## free-standing (001) slab of antipolar orthorhombic (Pbca) ZrO₂ with 6 cation layers, hkl for a 10.1 × 5.3 × 5.1 Å cell, bare, 1 × (Zr → Sr) and 1 V_O per 53 Å² cell, dopants mid-slab
one-shot HSE06 on r²SCAN+rVV10 orbitals and geometries results
remark: not checked against measurements; the doped film is only metastable; includes a rearrangement of a face
E_sol (from rock-salt SrO, releasing m-ZrO₂): 0.567 eV per Sr